Simulation summary

When the C_Si–B_Si center in quartz (SiO2) (P3_221) (charge 0, C1 symmetry, local vibrational mode: the 2nd highest of 6) is calculated with RPBE at r²SCAN's lattice (remark: its lab check passed, but had no case like this), the ω_harm is 1323 1/cm.

We ran r²SCAN+rVV10 on the band of the scissor of SiH2 bonded to two Si (2 modes per cell) at the reacting site before the step H* + H* → H2(g) (with both atoms from the first of two neighbouring top atoms that aren't dimerised (SiH-H and SiH-H); each site atom also has an outer H) on H:Si(001)-2×1 (computational cell 2.4 nm² in area) and found that its intensity-weighted average harmonic wavenumber is 912 1/cm and its harmonic frequency ω of the deuterated analog (D for H) is 658 1/cm.